DFT results

crystal & symmetry & method & result & lab value \\
\hline
LuO$_{6}$Sc$_{3}$ & R-3, rhombohedral & PBEsol & electron effective mass 1.33 m_e & - \\
Kr & Fm-3m, cubic & HISS & calculated smallest direct gap 9.276 eV & Kr (solid, Fm-3m): band gap 11.6 eV (single crystal) \\
Au3PSe4 & Pmn21 & SOGGA11-X & calculated band gap 2.2 eV & - \\
GeNiSn$_{2}$Sr & I4mm, tetragonal & PBEsol & bulk modulus 71 GPa & - \\